Simulation summary

* RuAl2 in I4/mmm, Ta substituting for Ru, 1 in 9: r²SCAN (remark: doubtful: the moment doesn't fit the electron count, so bands are partly filled on this k-mesh) total spin magnetic moment of the cell 2.704 μ_B, max. atomic spin moment m$_s$ 0.994 μ_B
* H$_4$CdCN$_2$OCl$_2$ in #2, Te substituting for Cl (Te$_{Cl}$) (2-fold site), 1 in 8: N12 total spin magnetic moment of the cell 1 μ_B, max. atomic spin moment m$_s$ 0.337 μ_B
* BaTiO3 in C2221, Gd substituting for Ba (site 1 of 2), 1 in 6: r²SCAN total spin magnetic moment of the cell 6.042 μ_B, max. atomic spin moment m$_s$ 6.924 μ_B
* potassium manganese fluoride (KMnF$_3$) in #140, Ga substituting for Mn (Ga$_{Mn}$), 1 in 8: MS-PBEl total spin magnetic moment of the cell 4 μ_B, max. atomic spin moment m$_s$ 4.570 μ_B
* Mg2CdZn4O7 in R3m, neutral Zn vacancy (site 1 of 4), 42-atom cell: PBEsol+SOC (remark: doubtful: the moment doesn't fit the electron count, so bands are partly filled on this k-mesh) total spin magnetic moment of the cell 1.75 μ_B, max. atomic spin moment m$_s$ 0.329 μ_B, largest absolute orbital contribution to an atom's magnetic moment 0.010 μ_B
* Zn2Si33C35 in R3, far pair: r2SCAN+rVV10 (remark: doubtful: the moment doesn't fit the electron count, so bands are partly filled on this k-mesh) total spin magnetic moment of the cell 3.851 μ_B, max. atomic spin moment m$_s$ 0.234 μ_B
* cesium magnesium iodide (CsMgI$_3$) in #194, Te substituting for I (Te$_{I}$), 1 in 18: GGA-PBEsol total spin magnetic moment of the cell 0.999 μ_B, max. atomic spin moment m$_s$ 0.381 μ_B
* Tl$_2$O$_2$ClBr in #25, Te substituting for Br (Te$_{Br}$), 1 in 4: LDA total spin magnetic moment of the cell 1 μ_B, max. atomic spin moment m$_s$ 0.380 μ_B
* GaNbO4 in I-4, Hf substituting for Nb, 1 in 4: LDA total spin magnetic moment of the cell 1 μ_B, max. atomic spin moment m$_s$ 0.118 μ_B
* FeNaSe$_2$O$_8$ in #12: HSE06 total spin magnetic moment of the cell 15 μ_B, max. atomic spin moment m$_s$ 4.189 μ_B
* In$_7$NP$_6$ in #44, neutral vacant In site (Va$_{In}$) (site 4 of 4), 28-atom cell: PBEsol+D3(BJ) total spin magnetic moment of the cell 1.041 μ_B, max. atomic spin moment m$_s$ 0.450 μ_B
* Mo$_4$WS$_8$Se$_2$ in #8, Re substituting for Mo (Re$_{Mo}$) (site 3 of 4), 1 in 12: GAM (remark: doubtful) total spin magnetic moment of the cell 0.423 μ_B, max. atomic spin moment m$_s$ 0.160 μ_B
* MgSiO$_3$ post-perovskite, In substituting for Si (In$_{Si}$), 1 in 12: r2SCAN+D3(BJ)-ATM total spin magnetic moment of the cell 0.968 μ_B, max. atomic spin moment m$_s$ 0.050 μ_B
* NaSrRhF6 in P312, Sr-site La (La_Sr), 16.7% La: r2SCAN+rVV10 total spin magnetic moment of the cell 1 μ_B, max. atomic spin moment m$_s$ 0.130 μ_B
* Ag$_3$PS$_4$ in #31, Cr substituting for P (Cr$_{P}$), 1 in 4: r2SCAN+rVV10 total spin magnetic moment of the cell 1 μ_B, max. atomic spin moment m$_s$ 1.374 μ_B
* CaHCl$_2$ in #2, Te substituting for Cl (Te$_{Cl}$) (site 1 of 2), 1 in 20: GGA-PBEsol total spin magnetic moment of the cell 1 μ_B
* BaNb2O6 in C2/m, neutral Cu interstitial, 27-atom cell: AK13 total spin magnetic moment of the cell 1 μ_B, max. atomic spin moment m$_s$ 0.561 μ_B
* copper fluoride (CuF$_3$) in #182, neutral interstitial O atom (O$_{i}$), 24-atom cell: GGA-PBEsol (remark: doubtful: the cells may be in different spin or electronic states, so their differences needn't come from the stated change) total spin magnetic moment of the cell 0.000 μ_B
* antifluorite Na$_2$Se, neutral vacant Na site (Va$_{Na}$), 24-atom cell: WC total spin magnetic moment of the cell 0.979 μ_B, max. atomic spin moment m$_s$ 0.143 μ_B
* Ba$_4$NaB$_3$N$_6$ in #229, C substituting for N (C$_{N}$), 1 in 12: DSH total spin magnetic moment of the cell 1 μ_B
* hexagonal Mg$_3$BN$_3$, Er substituting for Mg (Er$_{Mg}$) (4-fold site), 1 in 24: GGA-PBEsol (remark: doubtful) total spin magnetic moment of the cell 2.444 μ_B, max. atomic spin moment m$_s$ 2.426 μ_B
* Ca2NiTe4O10Cl2 in P-1, neutral Cl vacancy, 38-atom cell: SOGGA total spin magnetic moment of the cell 2.998 μ_B, max. atomic spin moment m$_s$ 1.470 μ_B
* zirconium tin platinum sulfide (ZrSnPtS$_6$) in #156, Ta substituting for Zr (Ta$_{Zr}$), 1 in 4: HSE06+D3(BJ) (remark: doubtful) total spin magnetic moment of the cell 0.500 μ_B, max. atomic spin moment m$_s$ 0.159 μ_B
* Ca3SiO in Imma, C substituting for O, 1 in 6: r2SCAN+D3(BJ)-ATM (remark: doubtful: the moment doesn't fit the electron count, so bands are partly filled on this k-mesh) total spin magnetic moment of the cell 0.892 μ_B, max. atomic spin moment m$_s$ 0.546 μ_B